Simulation summary

[OFR2] MoP2 (space group Cmc21), Br substituting for P (4-fold site), 1 in 24: electronic density of states near the Fermi level (within about 0.4 eV) = 0.229 states/eV per atom
[rVV10] TaMoSe3Te (space group Pmm2), Fe substituting for Mo (next to 4 Se and 2 Te), 25% Fe: electronic density of states near the Fermi level (within about 0.4 eV) = 0.537 states/eV per atom
[HISS] Y5Ir3 intermetallic (space group P63/mcm), lutetium on the yttrium site (Lu_Y) (14-fold site), 1/20 substitution: electronic density of states near the Fermi level (within about 0.4 eV) = 0.564 states/eV per atom
[PBEsol] MgScAu2 intermetallic (space group P63/mmc), neutral gold monovacancy (V_Au), calculated in a cell of 32 atoms: electronic density of states near the Fermi level (within about 0.4 eV) = 0.574 states/eV per atom
[r²SCAN] cubic GaMo4S8, tungsten on the molybdenum site (W_Mo), 6.25% W doping (remark: doubtful: the cells may differ in a second way, such as a distortion that only some of them made, so their differences needn't come from the stated change): electronic density of states near the Fermi level (within about 0.4 eV) = 0.329 states/eV per atom, spin polarization around the Fermi energy = -18.73 %
[HSE12s] Hf2Ge (space group I4/mcm), La substituting for Hf, 1 in 16: electronic density of states near the Fermi level (within about 0.4 eV) = 0.379 states/eV per atom
[OFR2] ScBaP2O8 (space group P-3m1): electronic density of states near the Fermi level (within about 0.4 eV) = 0.679 states/eV per atom
[optB88-vdW] MoPt2Si3 (molybdenum platinum silicide) (space group Pmc21): electronic density of states near the Fermi level (within about 0.4 eV) = 0.218 states/eV per atom
[HSE06] Fe2Pt2PdNi3 intermetallic (space group C2/m): electronic density of states near the Fermi level (within about 0.4 eV) = 0.229 states/eV per atom, spin polarization around the Fermi energy = -22.05 %, largest single-site spin moment (m_max) = 3.606 μ_B
[PBEsol] HfCr2Al5 intermetallic (space group C2/m), niobium on the hafnium site (Nb_Hf), 1/4 substitution (remark: doubtful): electronic density of states near the Fermi level (within about 0.4 eV) = 0.647 states/eV per atom, spin polarization around the Fermi energy = 1.65 %, total magnetization of the cell = 0.150 μ_B, largest single-site spin moment (m_max) = 2.040 μ_B
[PBEsol] CaRu6P4 (space group P-6m2), Se substituting for P (9-fold site), 1 in 12: electronic density of states near the Fermi level (within about 0.4 eV) = 0.545 states/eV per atom
[PBEsol] Hf4Zr3N7 (hafnium zirconium nitride) (space group C2/m), neutral zirconium monovacancy (V_Zr) (site 1 of 2), calculated in a cell of 42 atoms: electronic density of states near the Fermi level (within about 0.4 eV) = 0.288 states/eV per atom
[r²SCAN] AuAl7 intermetallic (space group Fm-3m), germanium on the aluminum site (Ge_Al) (next to 12 Al), 1/56 substitution (remark: doubtful): electronic density of states near the Fermi level (within about 0.4 eV) = 0.333 states/eV per atom
[r²SCAN] W3Rh5 intermetallic (space group Amm2): electronic density of states near the Fermi level (within about 0.4 eV) = 0.724 states/eV per atom
[r²SCAN+rVV10] TaS2 (space group R-3m), Pb substituting for Ta, 1 in 8: electronic density of states near the Fermi level (within about 0.4 eV) = 0.441 states/eV per atom
[r²SCAN+rVV10] Lu3Sc3Ru4Al2 intermetallic (space group I4/mmm): electronic density of states near the Fermi level (within about 0.4 eV) = 0.476 states/eV per atom
[HSE06] Zr6RhAs2 (zirconium rhodium arsenide) (space group P31m), neutral nitrogen in an interstitial position (N_i), calculated in a cell of 27 atoms: electronic density of states near the Fermi level (within about 0.4 eV) = 0.488 states/eV per atom
[TASK] Sc3Co2Pd intermetallic (space group P4/mmm), zinc on the cobalt site (Zn_Co), 1/8 substitution: electronic density of states near the Fermi level (within about 0.4 eV) = 0.401 states/eV per atom, spin polarization around the Fermi energy = 20.94 %, largest single-site spin moment (m_max) = 1.416 μ_B
[PBEsol] Pd7Au3Zn2 (space group Fmmm), Ga substituting for Zn, 1 in 6: electronic density of states near the Fermi level (within about 0.4 eV) = 0.714 states/eV per atom
[PBEsol] FeZn2Al6 (space group P31m), Li substituting for Zn, 1 in 12: electronic density of states near the Fermi level (within about 0.4 eV) = 0.446 states/eV per atom
[AM05] Sr2Ni4Mg5Zn (space group Cmmm): electronic density of states near the Fermi level (within about 0.4 eV) = 0.559 states/eV per atom
[BEEF-vdW] Sc4Ni6Sn3Ge (scandium nickel tin germanide) (space group Pm): electronic density of states near the Fermi level (within about 0.4 eV) = 0.683 states/eV per atom, enthalpy of mixing ΔH_mix from the R3m end members Sc2Ni3Sn2 and Sc2Ni3Ge2 = 8.071 meV per atom
[r²SCAN+SOC] Pd7Au2 intermetallic (space group P-31m): electronic density of states near the Fermi level (within about 0.4 eV) = 1.346 states/eV per atom
[r²SCAN+rVV10] TaIr intermetallic (space group Pmma), platinum on the iridium site (Pt_Ir) (site 2 of 2), 1/12 substitution: electronic density of states near the Fermi level (within about 0.4 eV) = 0.696 states/eV per atom
[r²SCAN] ZrFe6P4 (zirconium iron phosphide) (space group P-6m2), neutral iron monovacancy (V_Fe) (4-fold site), calculated in a cell of 33 atoms: electronic density of states near the Fermi level (within about 0.4 eV) = 0.658 states/eV per atom
[r²SCAN] MoNi9Ga2 intermetallic (space group P4/mmm), neutral antisite gallium on the molybdenum sublattice (Ga_Mo), calculated in a cell of 48 atoms: electronic density of states near the Fermi level (within about 0.4 eV) = 0.748 states/eV per atom
[HSE06] Pd5ZnSe (palladium zinc selenide) (space group P4/mmm), chlorine on the selenium site (Cl_Se), 1/4 substitution: electronic density of states near the Fermi level (within about 0.4 eV) = 0.238 states/eV per atom
[PBEsol] NpAs2 (neptunium arsenide) (space group P4/nmm), neutral interstitial arsenic (As_i), calculated in a cell of 24 atoms: electronic density of states near the Fermi level (within about 0.4 eV) = 1.886 states/eV per atom, spin polarization around the Fermi energy = 77.23 %, total magnetization of the cell = 25.11 μ_B, largest single-site spin moment (m_max) = 2.989 μ_B
[HSE12s] Fe3Cr3GeAs2 (space group P31m), manganese on the iron site (Mn_Fe), 1/9 substitution (remark: doubtful: the cell isn't fully relaxed): electronic density of states near the Fermi level (within about 0.4 eV) = 0.232 states/eV per atom, spin polarization around the Fermi energy = 57.14 %, total magnetization of the cell = 67 μ_B, largest single-site spin moment (m_max) = 4.309 μ_B
[HSE06] Pd3Se4 (palladium selenide) (space group R-3m), neutral antisite selenium on the palladium sublattice (Se_Pd) (next to 6 Se), calculated in a cell of 28 atoms: electronic density of states near the Fermi level (within about 0.4 eV) = 0.341 states/eV per atom
[OFR2] Hf5AlSn2 intermetallic (space group C2/c): electronic density of states near the Fermi level (within about 0.4 eV) = 0.820 states/eV per atom
[PBEsol] VCr5Pd2 intermetallic (space group P-4m2): electronic density of states near the Fermi level (within about 0.4 eV) = 1.373 states/eV per atom, VRH shear modulus G = 69.72 GPa, polycrystalline Young's modulus (Hill) = 191.3 GPa, Γ-point frequency of the computational cell's topmost phonon branch = 281.0 1/cm, enthalpy of mixing ΔH_mix from the Pm-3n end members V3Pd and Cr3Pd = -2.189 meV per atom, VRH Poisson's ratio = 0.372